scalar-relativistic PBE0 run on pair of neutral He and Si atoms in vacuum, zero of energy at infinitely separated atoms, lowest electronic state obtained (remark: not checked against measurements) finished: two-body interaction energy at 0.6 Å separation = 66.40 eV, two-body interaction energy at 0.7 Å separation = 39.45 eV, two-body interaction energy at 0.8 Å separation = 23.62 eV, two-body interaction energy at 0.9 Å separation = 14.29 eV, two-body interaction energy at 1 Å separation = 8.776 eV, two-body interaction energy at 1.1 Å separation = 5.497 eV